First-principles data

Y3NiSn2 [Pnma] was studied in r2SCAN, where its yttrium 4d occupation number per atom equals 2.0, its yttrium 4d band centre (filled states only, Fermi level at zero) equals -1.93 eV, its nickel 3d occupation number per atom equals 8.9, its nickel 3d band centre (filled states only, Fermi level at zero) equals -1.81 eV, its tin 5s occupation number per atom equals 1.3 and its tin 5s band centre (filled states only, Fermi level at zero) equals -7.68 eV. the strontium palladium arsenide Sr$_3$Pd$_2$As$_3$ [Cmcm, No. 63] was studied in r2SCAN+rVV10, where its palladium 4d occupation number per atom equals 9.5, its palladium 4d band centre (filled states only, Fermi level at zero) equals -2.83 eV, its arsenic 4s occupation number per atom equals 1.7, its arsenic 4s band centre (filled states only, Fermi level at zero) equals -10.67 eV, its arsenic 4p occupation number per atom equals 4.2 and its arsenic 4p band centre (filled states only, Fermi level at zero) equals -2.56 eV. Within r2SCAN, β-NbPd$_3$ is found to have a niobium 4d occupation number per atom of 4.0, a niobium 4d band centre (filled states only, Fermi level at zero) of -3.08 eV, a palladium 4d occupation number per atom of 9.2 and a palladium 4d band centre (filled states only, Fermi level at zero) of -3.56 eV. Nd$_3$WO$_6$(BO$_3$) [P6$_3$, No. 173] was studied in r2SCAN, where its neodymium 5d occupation number per atom equals 1.1, its occupied Nd 5d band center relative to the valence band maximum equals -2.53 eV, its tungsten 5d occupation number per atom equals 3.0, its occupied W 5d band center relative to the valence band maximum equals -3.97 eV, its boron 2p occupation number per atom equals 1.0 and its occupied B 2p band center relative to the valence band maximum equals -4.14 eV. KHg(CN)$_2$I [Cmcm, No. 63] was studied in r2SCAN+rVV10, where its nitrogen 2p occupation number per atom equals 3.5, its occupied N 2p band center relative to the valence band maximum equals -3.75 eV, its iodine 5p occupation number per atom equals 5.7 and its occupied I 5p band center relative to the valence band maximum equals -1.06 eV. intermetallic Pd$_2$Ag$_5$Al [Pbam, No. 55] was studied in r2SCAN, where its palladium 4d occupation number per atom equals 9.5, its palladium 4d band centre (filled states only, Fermi level at zero) equals -2.93 eV, its silver 4d occupation number per atom equals 9.8, its silver 4d band centre (filled states only, Fermi level at zero) equals -4.87 eV, its aluminum 3p occupation number per atom equals 2.3 and its aluminum 3p band centre (filled states only, Fermi level at zero) equals -3.76 eV. Within r2SCAN, intermetallic MgV$_2$Ga$_4$ [I4/mmm, No. 139] is found to have a vanadium 3d occupation number per atom of 4.0, a vanadium 3d band centre (filled states only, Fermi level at zero) of -1.63 eV, a gallium 4s occupation number per atom of 1.1, a gallium 4s band centre (filled states only, Fermi level at zero) of -7.05 eV, a gallium 4p occupation number per atom of 2.5 and a gallium 4p band centre (filled states only, Fermi level at zero) of -3.61 eV. Na$_3$LiTi$_2$Si$_4$O$_{14}$·2H$_2$O [C2/c, No. 15] was studied in r2SCAN, where its oxygen 2p occupation number per atom equals 5.1 and its occupied O 2p band center relative to the valence band maximum equals -2.30 eV.